Calculated properties

| compound | space group | case | method | remark | result |
|---|---|---|---|---|---|
| TiIrAl<sub>2</sub> (100) | I-4m2 | thickness t = 11.7 Å | rVV10 | doubtful: it includes the strain energy of another functional's geometry | surface energy γ 2.0 J/m^2 |
| α-cristobalite beryllium fluoride | - | Cl<sub>F</sub> center, 1-in-16 replacement | r2SCAN+D3(BJ)-ATM | - | substitutional energy 2.9 eV |
| CaTaGe (101) | P4/nmm | thickness t = 14.3 Å | r2SCAN | - | computed bandgap 0.0 eV |
| Na<sub>2</sub>LiMoO<sub>3</sub>F<sub>3</sub> | R3 | - | r2SCAN | - | formation energy per atom -2.7 eV/atom |